Computed values

At the DD-PBE0 level, F on O's site in amorphous InGaZnO4 of low density (5.53 g/cm³) (at an O site originally bonded to Ga at 1.86 Å, Zn at 1.96 Å, In at 2.11 Å, Fermi level at the conduction band minimum, against ½F2 and ½O2) (remark: a learned potential made the glass; not checked against measurements; one site in one model; includes a lasting rearrangement of the glass) shows a formation energy (charge -1) of -0.69 eV.

At the r²SCAN level, Cl_i in a-In-Ga-O (In:Ga = 3:1) (at a site where it rests at charge -1 as a chloride ion, with Cl bonded to In at 2.59 Å, In at 2.61 Å, In at 2.69 Å, In at 2.95 Å, Fermi level at the conduction band minimum, against ½Cl2) (remark: a learned potential made the glass; not checked against measurements; one site in one model; includes a lasting rearrangement of the glass) shows a formation energy (charge -1) of -0.22 eV.

At the RPBE//rev-vdW-DF2 level, SiFN(CH3)2 adsorbed on C49 TiSi2(021) with Si termination (a < c < b setting) (remark: the same calculation in rev-vdW-DF2 missed its lab check) shows a formation energy (against CH4(g), NH3(g), SiH4(g), HF(g) and H2(g)) of 0.79 eV.

At the optB88-vdW//rev-vdW-DF2 level, MoCp(CO)2 adsorbed on Mo(110) (remark: the same calculation in rev-vdW-DF2 missed its lab check) shows a formation energy (against Mo(s), CH4(g), H2O(g) and H2(g)) of 4.79 eV.

According to HISS, a peroxo defect of charge +2 arising from hole self-trapping in noncrystalline Ga-Zn oxide (Ga:Zn molar ratio 1:1) (within a few angstroms of a valence-band-edge oxygen atom, originally with zinc neighbors at 1.84, 1.85 and 1.94 Å, Fermi energy at the conduction band edge, with respect to the perfect film) (remark: a learned potential made the glass; not checked against measurements, and a related check on crystals missed; one site in one model) has a formation energy (charge +2) of 5.88 eV.

According to optB88-vdW//rev-vdW-DF2, Al(CH3CH(CH2)CH3)I adsorbed on Al-terminated γ-TiAl(110) (remark: the same calculation in rev-vdW-DF2 missed its lab check; some starts fell apart, so it may be short-lived) has a formation energy (against Al(s), CH4(g), HI(g) and H2(g)) of -0.15 eV.

At the r2SCAN+rVV10//rev-vdW-DF2 level, Ru(acac)2 adsorbed on Al-terminated RuAl(100) (acac: acetylacetonate) (remark: the same calculation in rev-vdW-DF2 missed its lab check) shows a formation energy (against Ru(s), CH4(g), H2O(g) and H2(g)) of 7.77 eV.

At the r2SCAN+rVV10//rev-vdW-DF2 level, CHCCH adsorbed on Si-terminated CoSi2(111) precovered with 16.1 Si per nm² (1.12 nm² cell) (remark: the same calculation in rev-vdW-DF2 missed its lab check on clean surfaces) shows a formation energy (against CH4(g) and H2(g)) of 4.79 eV and a change in adsorption energy from the clean surface (positive if weaker) of 0.33 eV.